{"compound": "KIrF6", "system": "(11-20) film, about 8 Å thick (on the ordered crystal's own axes), with Cl for the outermost F", "method": "DFT-r2SCAN", "electron affinity [eV]": 6.91}
{"compound": "Mg2CdHgTe4", "space_group": "P3m1", "system": "(11-20) surface, 4.6 Å film", "method": "DFT-r2SCAN", "electron affinity [eV]": 3.19}
{"compound": "MgZn3SeTe3", "space_group": "No. 8", "system": "(010) surface plane, 10.7 Å film", "method": "BEEF-vdW", "electron affinity [eV]": 3.82}
{"compound": "Rb2MgCl2I2", "space_group": "No. 139", "system": "(100) surface plane, 10.2 Å film", "method": "HISS+SOC", "electron affinity [eV]": 1.71}
{"compound": "MgCdTe2", "space_group": "No. 8", "system": "(010) surface plane, 9.2 Å film", "method": "BLYP", "electron affinity [eV]": 3.09}
{"compound": "RbLaSe2", "space_group": "No. 166", "system": "(11-20) surface plane, 13.2 Å film", "method": "HSEsol", "electron affinity [eV]": 2.05}
{"compound": "K4BeP2", "space_group": "No. 166", "system": "(11-20) surface plane, 5.5 Å film", "method": "WC", "electron affinity [eV]": 1.38}
{"compound": "Si2GeSn", "space_group": "No. 42", "system": "(110) surface plane, 13.0 Å film, hydrogen-capped", "method": "r2SCAN+rVV10", "electron affinity [eV]": 3.87}
{"compound": "Mo3S5Te", "system": "I substituting for S (site 3 of 5) in a sheet, 1 in 15", "method": "DFT-HSE06", "remark": "doubtful", "electron affinity [eV]": 3.80}
{"compound": "Cd4S3Se", "space_group": "No. 12", "system": "(010) surface plane, 7.7 Å film", "method": "BEEF-vdW", "electron affinity [eV]": 5.12}
{"compound": "In3Ga2As3Sb2", "space_group": "No. 44", "system": "(100) surface plane, 8.6 Å film", "method": "DFT (LDA)", "electron affinity [eV]": 4.17}
{"compound": "thallium cobalt trichloride", "space_group": "No. 194", "system": "(10-10) surface plane, 11.7 Å film", "method": "DFT-HSE06", "remark": "doubtful: this k-mesh is coarse for a metal", "electron affinity [eV]": 3.26}
{"compound": "Au5BiS4", "space_group": "No. 2", "system": "(100) surface plane, 8.1 Å film", "method": "r2SCAN+SOC", "electron affinity [eV]": 4.60}
{"compound": "ZrF4", "space_group": "Ccce", "system": "sheet, 1 layer", "method": "EV93", "electron affinity [eV]": 3.54}
{"compound": "CaAgAsO4", "space_group": "No. 82", "system": "(100) surface plane, 5.6 Å film", "method": "DFT-r2SCAN", "electron affinity [eV]": 3.42}
{"compound": "SrHgPb", "space_group": "P63mc", "system": "(11-20) surface, 7.5 Å film", "method": "DFT-HSE06", "electron affinity [eV]": 3.53}
{"compound": "Ba4P2O", "space_group": "Cmce", "system": "(110) surface, 13.0 Å film", "method": "DFT-r2SCAN", "electron affinity [eV]": 1.23}
{"compound": "Ba2AuP", "space_group": "No. 225", "system": "(110) surface plane, 8.3 Å film", "method": "HSE03", "electron affinity [eV]": 2.50}
{"compound": "YSc2N3", "space_group": "No. 59", "system": "(100) surface plane, 9.7 Å film", "method": "BEEF-vdW", "electron affinity [eV]": 2.70}
{"compound": "barium zincate", "space_group": "No. 33", "system": "(010) surface plane, 7.3 Å film", "method": "DFT-PBEsol", "electron affinity [eV]": 2.03}
{"compound": "barium pyrovanadate", "space_group": "No. 12", "system": "(110) surface plane, 12.3 Å film", "method": "HSE12s", "electron affinity [eV]": 1.56}
{"compound": "Hg2SeTe", "space_group": "Pmn21", "system": "(100) surface, 4.5 Å film", "method": "DFT-HSE06", "electron affinity [eV]": 3.72}
{"compound": "Mg2Cd2S3Se", "space_group": "No. 8", "system": "(010) surface plane, 4.1 Å film", "method": "TASK", "electron affinity [eV]": 2.21}
{"compound": "TaMoSe3Te", "system": "2D sheet", "method": "r2SCAN+rVV10", "electron affinity [eV]": 5.13}